Task: estimate the DFT (PBEsol) result for CoCu [R-3m].
Answer: net spin moment 0.8 μ_B/atom

Task: estimate the PBE0+D3(BJ) result for rutile titanium dioxide [P42/mnm].
Answer: computed widest band gap in the vicinity of the Fermi level 4.097 eV and computed electronic gap between occupied and empty levels 4.097 eV
In the lab, it shows a band gap of 3.0 eV (rutile, direct).

Q: What does DFT (PBE) give for a Nb-for-Hf substitution in HfZrTiN3 [P3m1] (site fraction 1/4)?
A: The mean density of states in a window of roughly ±0.4 eV centred on EF is 0.364 states/eV per atom.

Q: What does DFT (PBEsol) give for Ge substituting for Si in ZrCuSiAs [P4/nmm] (under +2% of biaxial strain in the (001) plane (on the ordered crystal's own axes), 25% Ge)?
A: The lattice parameter along the a axis is 3.712 Å, the length of lattice vector c is 9.366 Å, the average distance from the dopant site to its 8 nearest neighbors is 2.728 Å and the volume change per atom is 0.338 %.

Task: estimate the PET-OMat-S (machine-learned potential) result for a Ge-for-Si substitution in Mo6AlSi [Pm-3] (site fraction 1/4).
Answer: energy of substitution 0.6 eV

Q: What does DFT (PBEsol) give for the (11-20) surface of CoCu2 [P-3m1] (5.0 Å film)?
A: The mean density of states in a window of roughly ±0.2 eV centred on EF is 0.784 states/eV per atom, the spin polarization near EF is -49.62 % and the highest spin moment of any atom is 1.812 μB.

Q: What does DFT (PBEsol) give for the (001) surface of TaNO [C2/m] (19.2 Å film)?
A: The EA is 4.4 eV.

Task: estimate the DFT (PBEsol) result for a Ge-for-Al substitution (next to 6 Al and 6 Zn) in Zn2Al5 [C2/m] (Ge doping level: 10%).
Answer: mean density of states in a window of roughly ±0.4 eV centred on EF 0.371 states/eV per atom